First-principles data

[r²SCAN+rVV10] free-standing (011) slab of polar orthorhombic (Pca21) HfO2 with 12 cation layers, polar c axis, OH⁻ groups added to the positive face and H⁺ ions to the negative face, 1 of each per 37 Å² surface cell (remark: not checked against measurements): cation layer 1–2 spacing (numbering from the +P face) = 1.382 angstrom, cation layer 2–3 spacing (numbering from the +P face) = 1.967 angstrom, cation layer 3–4 spacing (numbering from the +P face) = 1.726 angstrom, cation layer 4–5 spacing (numbering from the +P face) = 1.807 angstrom, cation layer 5–6 spacing (numbering from the +P face) = 1.761 angstrom, cation layer 6–7 spacing (numbering from the +P face) = 1.784 angstrom
[r²SCAN+rVV10] a free-standing (011) film of 8 cation layers cut from monoclinic (P21/c) ZrO2, with 1 HF taken up on each face per 38 Å² cell (remark: not checked against measurements): out-of-plane distance between metal-ion layers 1 and 2, numbered from each free surface and averaged over the two = 1.427 angstrom, out-of-plane distance between metal-ion layers 2 and 3, numbered from each free surface and averaged over the two = 2.207 angstrom, out-of-plane distance between metal-ion layers 3 and 4, numbered from each free surface and averaged over the two = 1.533 angstrom, out-of-plane distance between metal-ion layers 4 and 5, numbered from each free surface and averaged over the two = 2.166 angstrom
[r²SCAN+rVV10] free-standing Hf0.5Zr0.5O2 slab (parent phase: monoclinic P21/c, orientation: (011), cation layers: 16), alternating Hf/Zr atomic layers, clean surfaces (remark: not checked against measurements): cation interlayer distance d_1,2, counted from the higher-vacuum-level face = 1.260 angstrom, cation interlayer distance d_2,3, counted from the higher-vacuum-level face = 2.281 angstrom, cation interlayer distance d_3,4, counted from the higher-vacuum-level face = 1.496 angstrom, cation interlayer distance d_4,5, counted from the higher-vacuum-level face = 2.161 angstrom, cation interlayer distance d_5,6, counted from the higher-vacuum-level face = 1.530 angstrom, cation interlayer distance d_6,7, counted from the higher-vacuum-level face = 2.147 angstrom